Simulation summary

Crystal  Case  Theory  Remark  Formation energy standard deviation among defect sites, charge +1 [eV]
hydrogen substituting for oxygen (H_O) in a-InGaZnO4 at a low density of 5.53 g/cm³  E_F = E_C, with ½O2 and ½H2 as reference states  HSE06  a learned potential made the glass; not checked against measurements  0.39